Simulation summary

Q: What does r2SCAN with spin–orbit coupling give for free carriers (electrons) in As4 Ge1 Hg2 Si1 in I-4 (remark: The undoped crystal's own electrons and holes change the coefficient by 10 μV/K or more up to 10¹⁸ per cm³ at 300 K, up to 10¹⁸ at 600 K and up to 10¹⁹ at 900 K, and the second set's often at heavier doping and lower temperature too. Those values hang on the gap, and on giving electrons and holes the same relaxation time. r2SCAN usually makes a gap too narrow)?
A: The Seebeck coefficient at room temperature and a carrier concentration of 1e+18 cm⁻³ is -86 μV/K and the Seebeck coefficient at room temperature and a carrier concentration of 1e+19 cm⁻³ is -35 μV/K.

Task: estimate the HSE06 with spin–orbit coupling result for holes in the valence band of monoclinic metaboric acid (HBO2) (remark: The holes are so heavy that they may hop rather than move in bands, which the calculation assumes).
Answer: Seebeck coefficient at room temperature and a carrier concentration of 1e+18 cm⁻³ 791 μV/K, Seebeck coefficient at room temperature and a carrier concentration of 1e+19 cm⁻³ 593 μV/K, Seebeck coefficient at room temperature and a carrier concentration of 1e+20 cm⁻³ 394 μV/K and Seebeck coefficient at room temperature and a carrier concentration of 1e+21 cm⁻³ 195 μV/K

Q: What does r2SCAN with spin–orbit coupling give for holes in SrPtGeO5 in C2/c (remark: The undoped crystal's own electrons and holes change the coefficient by 10 μV/K or more up to 10¹⁹ per cm³ at 600 K and up to 10²⁰ at 900 K, and the second set's often at heavier doping and lower temperature too. Those values, of which some even have their sign reversed, hang on the gap, and on giving electrons and holes the same relaxation time. r2SCAN usually makes a gap too narrow. HSE06 gives these bands a gap of 1.90 eV)?
A: The Seebeck coefficient at room temperature and a carrier concentration of 1e+18 cm⁻³ is 725 μV/K, the Seebeck coefficient at room temperature and a carrier concentration of 1e+19 cm⁻³ is 526 μV/K, the Seebeck coefficient at room temperature and a carrier concentration of 1e+20 cm⁻³ is 329 μV/K and the Seebeck coefficient at room temperature and a carrier concentration of 1e+21 cm⁻³ is 131 μV/K.

Task: estimate the HSE06 with spin–orbit coupling result for free carriers (electrons) in Bi1 In1 S2 in R-3m.
Answer: Seebeck coefficient at room temperature and a carrier concentration of 1e+18 cm⁻³ -1 μV/K, Seebeck coefficient at room temperature and a carrier concentration of 1e+19 cm⁻³ -1 μV/K, Seebeck coefficient at room temperature and a carrier concentration of 1e+20 cm⁻³ -1 μV/K and Seebeck coefficient at room temperature and a carrier concentration of 1e+21 cm⁻³ -1 μV/K

Task: estimate the HSE06 with spin–orbit coupling result for holes in the valence band of Ag1 In5 Te8 in P-42m.
Answer: Seebeck coefficient at room temperature and a carrier concentration of 1e+18 cm⁻³ 366 μV/K, Seebeck coefficient at room temperature and a carrier concentration of 1e+19 cm⁻³ 197 μV/K, Seebeck coefficient at room temperature and a carrier concentration of 1e+20 cm⁻³ 120 μV/K and Seebeck coefficient at room temperature and a carrier concentration of 1e+21 cm⁻³ 70 μV/K

Q: What does r2SCAN with spin–orbit coupling give for holes in the valence band of dithorium oxide phosphate in Cmce?
A: The Seebeck coefficient at room temperature and a carrier concentration of 1e+18 cm⁻³ is 629 μV/K, the Seebeck coefficient at room temperature and a carrier concentration of 1e+19 cm⁻³ is 432 μV/K, the Seebeck coefficient at room temperature and a carrier concentration of 1e+20 cm⁻³ is 240 μV/K and the Seebeck coefficient at room temperature and a carrier concentration of 1e+21 cm⁻³ is 92 μV/K.

Task: estimate the HSE06 with spin–orbit coupling result for holes in the valence band of Ca1 Mg2 O12 S3 in P6_3/m (remark: The holes are so heavy that they may hop rather than move in bands, which the calculation assumes).
Answer: Seebeck coefficient at room temperature and a carrier concentration of 1e+18 cm⁻³ 800 μV/K, Seebeck coefficient at room temperature and a carrier concentration of 1e+19 cm⁻³ 601 μV/K, Seebeck coefficient at room temperature and a carrier concentration of 1e+20 cm⁻³ 403 μV/K and Seebeck coefficient at room temperature and a carrier concentration of 1e+21 cm⁻³ 205 μV/K

Task: estimate the r2SCAN with spin–orbit coupling result for holes in the valence band of hafnium disulphide in Fd-3m (remark: The undoped crystal's own electrons and holes change the coefficient by 10 μV/K or more up to 10¹⁸ per cm³ at 900 K, and the second set's often at heavier doping and lower temperature too. Those values hang on the gap, and on giving electrons and holes the same relaxation time. r2SCAN usually makes a gap too narrow. HSE06 gives these bands a gap of 1.37 eV).
Answer: Seebeck coefficient at room temperature and a carrier concentration of 1e+18 cm⁻³ 536 μV/K, Seebeck coefficient at room temperature and a carrier concentration of 1e+19 cm⁻³ 340 μV/K, Seebeck coefficient at room temperature and a carrier concentration of 1e+20 cm⁻³ 164 μV/K and Seebeck coefficient at room temperature and a carrier concentration of 1e+21 cm⁻³ 68 μV/K

Q: What does HSE06 with spin–orbit coupling give for free carriers (electrons) in Br6 Ca1 Rb4 in R-3c?
A: The Seebeck coefficient at room temperature and a carrier concentration of 1e+18 cm⁻³ is -363 μV/K, the Seebeck coefficient at room temperature and a carrier concentration of 1e+19 cm⁻³ is -176 μV/K and the Seebeck coefficient at room temperature and a carrier concentration of 1e+20 cm⁻³ is -51 μV/K.

Q: What does HSE06 with spin–orbit coupling give for electrons in ScAlCO in P63mc?
A: The Seebeck coefficient at room temperature and a carrier concentration of 1e+18 cm⁻³ is -576 μV/K, the Seebeck coefficient at room temperature and a carrier concentration of 1e+19 cm⁻³ is -378 μV/K, the Seebeck coefficient at room temperature and a carrier concentration of 1e+20 cm⁻³ is -192 μV/K and the Seebeck coefficient at room temperature and a carrier concentration of 1e+21 cm⁻³ is -70 μV/K.

Task: estimate the r2SCAN with spin–orbit coupling result for free carriers (electrons) in BaCl2·2H2O in P2_1/c.
Answer: Seebeck coefficient at room temperature and a carrier concentration of 1e+18 cm⁻³ -380 μV/K, Seebeck coefficient at room temperature and a carrier concentration of 1e+19 cm⁻³ -192 μV/K and Seebeck coefficient at room temperature and a carrier concentration of 1e+20 cm⁻³ -57 μV/K

Task: estimate the HSE06 with spin–orbit coupling result for holes in the valence band of Ag1 As1 O3 in C2/m.
Answer: Seebeck coefficient at room temperature and a carrier concentration of 1e+18 cm⁻³ 621 μV/K, Seebeck coefficient at room temperature and a carrier concentration of 1e+19 cm⁻³ 422 μV/K, Seebeck coefficient at room temperature and a carrier concentration of 1e+20 cm⁻³ 227 μV/K and Seebeck coefficient at room temperature and a carrier concentration of 1e+21 cm⁻³ 66 μV/K

Q: What does r2SCAN with spin–orbit coupling give for free carriers (electrons) in Cr1 O12 W3 in P1?
A: The Seebeck coefficient at room temperature and a carrier concentration of 1e+18 cm⁻³ is -746 μV/K, the Seebeck coefficient at room temperature and a carrier concentration of 1e+19 cm⁻³ is -548 μV/K, the Seebeck coefficient at room temperature and a carrier concentration of 1e+20 cm⁻³ is -352 μV/K and the Seebeck coefficient at room temperature and a carrier concentration of 1e+21 cm⁻³ is -165 μV/K.

Q: What does r2SCAN with spin–orbit coupling give for free carriers (electrons) in potassium trivanadate in P2_1/m?
A: The Seebeck coefficient at room temperature and a carrier concentration of 1e+18 cm⁻³ is -655 μV/K, the Seebeck coefficient at room temperature and a carrier concentration of 1e+19 cm⁻³ is -457 μV/K, the Seebeck coefficient at room temperature and a carrier concentration of 1e+20 cm⁻³ is -259 μV/K and the Seebeck coefficient at room temperature and a carrier concentration of 1e+21 cm⁻³ is -75 μV/K.

Task: estimate the HSE06 hybrid DFT result for holes in HoAs in Fm-3m.
Answer: Seebeck coefficient at room temperature and a carrier concentration of 1e+18 cm⁻³ -6 μV/K, Seebeck coefficient at room temperature and a carrier concentration of 1e+19 cm⁻³ -6 μV/K, Seebeck coefficient at room temperature and a carrier concentration of 1e+20 cm⁻³ -5 μV/K and Seebeck coefficient at room temperature and a carrier concentration of 1e+21 cm⁻³ 14 μV/K

Task: estimate the r2SCAN with spin–orbit coupling result for free carriers (electrons) in Cs1 Cu1 Se3 Zr1 in Cmcm (remark: The undoped crystal's own electrons and holes change the coefficient by 10 μV/K or more up to 10¹⁹ per cm³ at 600 K and up to 10²⁰ at 900 K, and the second set's often at heavier doping and lower temperature too. Those values hang on the gap, and on giving electrons and holes the same relaxation time. r2SCAN usually makes a gap too narrow. HSE06 gives these bands a gap of 0.95 eV).
Answer: Seebeck coefficient at room temperature and a carrier concentration of 1e+18 cm⁻³ -615 μV/K, Seebeck coefficient at room temperature and a carrier concentration of 1e+19 cm⁻³ -418 μV/K, Seebeck coefficient at room temperature and a carrier concentration of 1e+20 cm⁻³ -228 μV/K and Seebeck coefficient at room temperature and a carrier concentration of 1e+21 cm⁻³ -51 μV/K